Calculated properties

Compound; System; Method; Remark; Result
C at the symmetric [1-210] tilt grain boundary with (10-13) boundary plane in hcp Ru; one solute atom per 0.67 nm²; PBEsol; the same calculation in r2SCAN missed its lab check; solute binding energy at the most stable site relative to an interstitial site in bulk Ru, negative if bound -1.43 eV
B at the Ru/TiN coincidence phase boundary, (0001) plane of Ru against the N-terminated (111) plane of TiN; one solute atom per 1.01 nm², matched at 16:13 surface cells, rotated by 13.9°, TiN strained by 0.3% and 0.3%; PBEsol; "not checked against measurements; an idealized interface, with no sites tried inside the TiN"; solute binding energy at the most stable site relative to an interstitial site in bulk Ru, negative if bound -1.14 eV
C at the coincidence interface of Ru(0001) with Si-terminated 3C-SiC(111); most stable interstitial site, one solute atom per 0.76 nm², matched at 4:3 surface cells, rotated by 30°, SiC strained by 1.4% and 1.4%; r2SCAN; "not checked against measurements; an idealized interface, with no sites tried inside the SiC"; solute binding energy relative to an interstitial site in bulk Ru, negative if bound -0.64 eV
N at the coincidence interface between Ru(0001) and β-Si3N4(0001); one solute atom per 1.58 nm², matched at 25:3 surface cells, rotated by 30°, Si3N4 strained by 2.6% and 2.6%; PBEsol; "not checked against measurements; an idealized interface, with no sites tried inside the Si3N4"; solute binding energy at the most stable site relative to an interstitial site in bulk Ru, negative if bound -2.05 eV
B at the coincidence interface of Ru(0001) with O-terminated α-quartz SiO2(0001); substituting for Ru 0.8 Å from the interface plane, towards the SiO2, one solute atom per 0.82 nm², matched at 13:4 surface cells, rotated by 13.9°, SiO2 strained by -0.9% and -0.9%; r2SCAN; "not checked against measurements; an idealized interface, with no sites tried inside the SiO2; the solute relaxes over 1 Å off that site"; solute binding energy relative to an interstitial site in bulk Ru, negative if bound -1.81 eV
H segregated to the coincidence interface between Ru(0001) and N-terminated TaN(0001) in the WC structure; one solute atom per 1.01 nm², matched at 16:13 surface cells, rotated by 13.9°, TaN strained by 2.2% and 2.2%; RPBE; "not checked against measurements; an idealized interface, with no sites tried inside the TaN"; solute binding energy at the most stable site relative to an interstitial site in bulk Ru, negative if bound 0.03 eV